Simulation summary

Crystal & Space group & Functional & Calculated minimum direct band gap [eV] & observed \\
\hline
rhombohedral ZnNiFe$_{4}$O$_{8}$ & R3m & HSE06 & 2.60 & Ni0.5Zn0.5Fe2O4 (alloy, Fd-3m): optical gap 2.02 eV (ceramic, direct, sintered at 700 C) \\